DFT results

FeSbO4 (No. 113); a study of an altermagnet's splitting in HSE06 (with r2SCAN's k-mesh correction) (remark: from a coarse k-mesh); average altermagnetic spin splitting (HSE06) 0.143 eV
ZnFeGe2O6 (No. 15); a test of r2SCAN+U's magnetic order (no splitting calculated); average altermagnetic spin splitting (HSE06) 0.000 eV